DFT results

In2Al2PAsSb2 in Cm, -0.5% uniaxial strain along [100] / DFT (PBEsol) (remark: without LO-TO splitting) / maximum zone-center phonon frequency (no LO-TO splitting) 350 cm^-1
WVS2Te2 in P3m1 / r2SCAN+rVV10 (remark: without LO-TO splitting) / maximum zone-center phonon frequency (no LO-TO splitting) 395 cm^-1